{"formula": "orthorhombic Sr₅Sn₂P₆", "sg": "Pbam", "xc": "the study of doping limits (r2SCAN, against HSE06's band edges)", "E_CBM − E_pin for n-type doping [eV]": -0.645, "EF − EV at the p-type doping limit [eV]": 0.25}
{"formula": "monoclinic Cs₂AsTe₃", "sg": "P2₁/c", "xc": "G0W0 with spin-orbit coupling", "computed electronic band gap [eV]": 1.74}
{"formula": "monoclinic Hg₂CdSe₂S(1 0 0) slab", "sg": "Cm", "xc": "r2SCAN+rVV10", "surface energy per unit area [J/m²]": 0.35}
{"formula": "rhombohedral RbHf₂(AsO₄)₃", "sg": "R3̄c", "xc": "evGW0", "computed electronic band gap [eV]": 7.85}
{"formula": "cubic LiPd₆Pb(1 1 1) slab", "sg": "Fm3̄m", "xc": "DFT (r2SCAN)", "surface energy per unit area [J/m²]": 1.13}
{"formula": "rhombohedral Li₂MnBr₆", "sg": "R3̄", "xc": "r2SCAN+rVV10", "magnetic moment [μ_B/atom]": 0.33}
{"formula": "trigonal MgZnSeS", "sg": "P3m1", "case": "Li substitutional on Mg", "xc": "the study of a defect (r2SCAN, against HSE06's band edges, with one trapped carrier's self-interaction removed)", "impurity formation energy for a Fermi level at the center of the band gap [eV]": -0.11}
{"formula": "W3Fe2Si3", "sg": "P63/mcm", "case": "(11-20) surface", "xc": "DFT (r2SCAN)", "surface energy per unit area [J/m²]": 2.21}
{"formula": "orthorhombic ordered Ta₀.₂Nb₀.₈C(1 0 3) slab", "sg": "Immm", "xc": "DFT (r2SCAN)", "surface energy per unit area [J/m²]": 2.04}
{"formula": "tetragonal (XeF₂)(IF₅)", "sg": "I4/m", "case": "(1 0 1) facet", "xc": "r2SCAN+rVV10", "surface energy per unit area [J/m²]": 0.20}
{"formula": "monoclinic TlAuBr₄(0 0 1) slab", "sg": "C2/c", "xc": "r2SCAN+rVV10", "surface energy per unit area [J/m²]": 0.23}
{"formula": "orthorhombic YCu₂(1 2 1) slab", "sg": "Imma", "xc": "DFT (r2SCAN)", "work function φ [eV]": 3.44}
{"formula": "monoclinic BaMg₃In₉", "sg": "C2/m", "xc": "DFT (r2SCAN)", "formation energy from the elements [eV atom⁻¹]": -0.22}
{"formula": "Cu2ZnGeSe2S2", "sg": "Pmn21", "xc": "DFT (r2SCAN)", "magnetic moment [μ_B/atom]": 0.00}
{"formula": "rhombohedral Fe₈Ga(21̄1̄3) slab", "sg": "R3̄", "case": "slab: large", "xc": "learned potential, on a structure that it relaxed and DFT didn't", "O adsorption energy from a machine-learned potential (geometry optimized with that potential, not DFT) [eV]": -0.88}
{"formula": "orthorhombic YInTe₃", "sg": "Cmc2₁", "xc": "rev-vdW-DF2", "magnetic moment [μ_B/atom]": 0.00}
{"formula": "antiperovskite La₃InN(1 1 0) slab", "sg": "Pm3̄m", "xc": "DFT (r2SCAN)", "work function φ [eV]": 2.22}
{"formula": "B1 zirconium nitride(1 0 0) slab", "xc": "DFT (r2SCAN)", "remark": "on (100), O next to Zr, H to N and Zr", "r2SCAN E_act for H₂O_ads dissociation [eV]": 0.21, "ETS(H₂O dissociation, r²SCAN) [eV]": -0.447}
{"formula": "Na6Zn4O6(O2)", "sg": "P-1", "xc": "r2SCAN+rVV10", "area-averaged γ of the equilibrium crystal shape (ECS) [J/m²]": 0.71, "relative area of the most exposed facet family in the Wulff construction [%]": 21, "flatness of the minimum-surface-energy crystal shape": 1.1, "Wulff shape elongation": 1.255, "sphericity of the equilibrium crystal shape": 0.91, "formation energy at a particle size of 5 nm [eV atom⁻¹]": -1.380}
{"formula": "Al15RhGe16O48", "sg": "P312", "xc": "hybrid DFT (HSE06)", "computed electronic band gap [eV]": 4.53}
{"formula": "beta-SrCN2", "sg": "R-3m", "xc": "hybrid DFT (HSE06)", "computed Eg^dir [eV]": 5.42}
{"formula": "monoclinic HgCd₅O₆", "sg": "C2/m", "case": "interstitial Br atom", "xc": "DFT (r2SCAN)", "binding energy for single-Br insertion [eV]": -3.93, "volume change on inserting one Br atom [Å3]": 44.9, "total magnetic moment of the cell with one extra Br atom relative to the pristine cell [μ_B]": 0.00}
{"formula": "rhombohedral ordered CaSe₀.₅S₀.₅", "sg": "R3̄m", "xc": "derived from HSE06, and from the study of doping limits (r2SCAN+rVV10, against HSE06's band edges)", "width of the Fermi-level window between the doping limits [eV]": 4.93}
{"formula": "hexagonal Y₄InN₃(101̄3) slab", "sg": "P6₃/mmc", "xc": "DFT (r2SCAN)", "remark": "perhaps lowered by a distortion", "surface energy per unit area [J/m²]": 1.48}